DFT results

ordered Hf₀.₅Zr₀.₅O₂ in #7, complex of oxygen-site fluorine and hafnium-site lanthanum, polar orthorhombic phase, Hf and Zr in alternate (001) planes, charge -1, spin 1/2, on the O site with 1 Hf and 2 Zr at a mean 2.11 Å, about C1 symmetry, nucleus: Zr with 6 O at 2.10 to 2.40 Å and 1 F at 2.16 Å, with the most spin; hybrid DFT (HSE06) (remark: hardly checked against measurements for such a metal; much of the isotropic part may be the PAW potential's error; the isotropic part is numerically unsure by about 3 MHz; the orbital term is left out, and may be large; the isotropic part lacks core polarization); A(⁹¹Zr) principal value (smallest in magnitude): 43.1 MHz; zirconium-91 principal hyperfine coupling (intermediate in magnitude): 74.0 MHz; largest-magnitude principal value of the ⁹¹Zr hyperfine tensor: 93.4 MHz
monoclinic ZrO2 in P21/c, Se on O's site, charge +3, spin 1/2, on the O site with 3 Zr at a mean 2.09 Å, about C1 symmetry, nucleus: Zr with 6 O at 2.03 to 2.33 Å and 1 Se at 2.98 Å, 2.98 Å from the atom with the most spin; hybrid DFT (HSE06) (remark: this charge is never the stable one; the isotropic part is numerically unsure by about 3 MHz; the isotropic part lacks core polarization); A(⁹¹Zr) principal value (smallest in magnitude): -2.10 MHz; zirconium-91 principal hyperfine coupling (intermediate in magnitude): -2.99 MHz; largest-magnitude principal value of the ⁹¹Zr hyperfine tensor: -18.3 MHz